{"compound": "Rb6HgS4", "space_group": "P63mc", "method": "r2SCAN and r2SCAN+rVV10", "electronic permittivity": 3.63, "ionic permittivity": 3.88, "refractive index": 1.90, "birefringence": 0.017, "reflectance below the gap": 0.097, "electronic polarisability [Å³ per formula unit]": 40.7}